Simulation summary

Within r²SCAN, the (010) surface of CdSb-type ZnSb (outermost layer Zn, subsurface Sb) is found to have a specific surface energy of 0.4 J m-2. The (112) surface of D022 NbAl3 (outermost layer NbAl3, subsurface NbAl3) was studied in r²SCAN, where its specific surface energy equals 1.8 J m-2.